First-principles data

Q: What does DFT-r2SCAN give for Be₂C₂Nb (P3̄m1)?
A: The phonon-limited resistivity at 300 K is 25.5 μΩ cm.

Q: What does DFT-r2SCAN give for AlB₄Tb (Cmmm)?
A: The phonon-limited resistivity at 300 K is 11.2 μΩ cm.

Task: estimate the DFT-r2SCAN result for Au₄Sc (I4/m).
Answer: phonon-limited resistivity at 300 K 11.0 μΩ cm

Task: estimate the DFT-PBEsol result for CuNSc₂ (P4/nmm).
Answer: phonon-limited resistivity at 300 K 20.4 μΩ cm

Q: What does DFT-r2SCAN give for Ni3InSn2 (P6/mmm)?
A: The phonon-limited resistivity at 300 K is 8.3 μΩ cm.

Q: What does DFT-PBEsol give for BaInO (Pmma)?
A: The phonon-limited resistivity at 300 K is 38.2 μΩ cm.

Task: estimate the DFT-r2SCAN result for Be₅Cu₂Ni₅Zn₂ (P4/mmm).
Answer: phonon-limited resistivity at 300 K 6.3 μΩ cm

Q: What does DFT-r2SCAN give for Li₂N₄Zr₃ (R3̄m)?
A: The phonon-limited resistivity at 300 K is 88.1 μΩ cm.

Q: What does DFT-PBEsol give for ScHfCu4 (P4/mmm)?
A: The phonon-limited resistivity at 300 K is 27.1 μΩ cm.

Task: estimate the DFT-r2SCAN result for N₇Sc₆Ti₂ (Fm3̄m).
Answer: phonon-limited resistivity at 300 K 30.9 μΩ cm

Q: What does DFT-r2SCAN give for SmNiH4 (Cmcm)?
A: The phonon-limited resistivity at 300 K is 39.5 μΩ cm.

Q: What does DFT-r2SCAN give for HfN₂Sc (Pmmn)?
A: The phonon-limited resistivity at 300 K is 12.2 μΩ cm.

Task: estimate the DFT-r2SCAN result for Ti6HgB8C (R3m).
Answer: phonon-limited resistivity at 300 K 12.1 μΩ cm

Q: What does DFT-r2SCAN give for CoFeLuSi₂ (I4̄m2)?
A: The phonon-limited resistivity at 300 K is 12.3 μΩ cm.

Task: estimate the DFT-r2SCAN result for Nb₂Ti (P3̄m1).
Answer: phonon-limited resistivity at 300 K 53.4 μΩ cm

Task: estimate the DFT-r2SCAN result for AuCuMgSc (F4̄3m).
Answer: phonon-limited resistivity at 300 K 14.9 μΩ cm

Q: What does DFT-r2SCAN give for HgPt₅Zn₄ (P4/mmm)?
A: The phonon-limited resistivity at 300 K is 4.2 μΩ cm.

Task: estimate the DFT-r2SCAN result for Ag₅O₆Pb₂ (P3̄1m).
Answer: phonon-limited resistivity at 300 K 49.0 μΩ cm

Q: What does DFT-r2SCAN give for C₃Hf₈N₂ (C2/m)?
A: The phonon-limited resistivity at 300 K is 40.6 μΩ cm.

Task: estimate the DFT-r2SCAN result for Ge₃LaNi (I4mm).
Answer: phonon-limited resistivity at 300 K 14.8 μΩ cm

Q: What does DFT-r2SCAN give for Hg₄Pd₃Pt (I4/mmm)?
A: The phonon-limited resistivity at 300 K is 5.0 μΩ cm.

Task: estimate the DFT-r2SCAN result for Hf2GaC (P63/mmc).
Answer: phonon-limited resistivity at 300 K 19.3 μΩ cm

Q: What does DFT-r2SCAN give for BaSr2Al2Ge2 (Immm)?
A: The phonon-limited resistivity at 300 K is 71.6 μΩ cm.

When Mo2B (CuAl2 type, I4/mcm) is measured, the resistivity is 40 μΩ cm.
Task: estimate the DFT-r2SCAN result for dimolybdenum boride (I4/m).
Answer: phonon-limited resistivity at 300 K 30.7 μΩ cm

Task: estimate the DFT-r2SCAN result for Ni₂Pm₅ (C2/c).
Answer: phonon-limited resistivity at 300 K 246.1 μΩ cm

Q: What does DFT-r2SCAN give for MoN₄V₃ (P6̄m2)?
A: The phonon-limited resistivity at 300 K is 10.7 μΩ cm.

Q: What does DFT-r2SCAN give for Li4Mg2AlSi (P-4m2)?
A: The phonon-limited resistivity at 300 K is 13.3 μΩ cm.

Task: estimate the DFT-r2SCAN result for ScIn2S4 (Imma).
Answer: phonon-limited resistivity at 300 K 163.6 μΩ cm

Experiment gives Zr0.5Nb0.5C (alloy, Fm-3m) a resistivity of 68 μΩ cm (before irradiation).
Task: estimate the DFT-r2SCAN result for C₂NbZr (P4/nmm).
Answer: phonon-limited resistivity at 300 K 48.8 μΩ cm

Task: estimate the DFT-r2SCAN result for Al₇Ti (P4/mmm).
Answer: phonon-limited resistivity at 300 K 17.0 μΩ cm

Task: estimate the DFT-r2SCAN result for AuMgSb (F4̄3m).
Answer: phonon-limited resistivity at 300 K 27.0 μΩ cm

Task: estimate the DFT-r2SCAN result for BIrLa (P2₁/c).
Answer: phonon-limited resistivity at 300 K 72.0 μΩ cm